| Compound | Symmetry | Case | Functional | Result |
|---|---|---|---|---|
| HfZr3Si4S4 | I4mm | N substituting for S (next to 5 Zr), 1 in 8 | r2SCAN | calculated HOMO-LUMO gap 0.000 eV |
| rhombohedral Sb2Te3 | - | - | mBJ | calculated HOMO-LUMO gap 0.161 eV |
| trigonal Pb6S5Se | P-3m1 | - | LDA | calculated HOMO-LUMO gap 0.000 eV |
| monoclinic Mg2ZnCd3O6 | Cm | point defect Ag_Cd (site 2 of 3), substituted fraction x = 1/6 | HSE06 | calculated HOMO-LUMO gap 0.803 eV; cell spin magnetic moment 1 μ_B; highest spin moment of any atom 0.353 μ_B |
| wurtzite HgTe | P6_3mc | - | r2SCAN | calculated HOMO-LUMO gap 0.000 eV |
| SiGe | C2/m | neutral Cu interstitial, under -1% of biaxial strain in the (11-20) plane ({110} on the underlying cubic axes), 36-atom cell | PBEsol | calculated HOMO-LUMO gap 0.000 eV |
| tetragonal AlSb | I-4m2 | point defect Sb_Al^0, +1.6% biaxial strain in the (001) plane, 54-atom supercell | PBEsol | calculated HOMO-LUMO gap 0.054 eV |
| orthorhombic SiSn | Pmma | point defect Sb_Si, 25% Sb doping | PBEsol+SOC | calculated HOMO-LUMO gap 0.000 eV |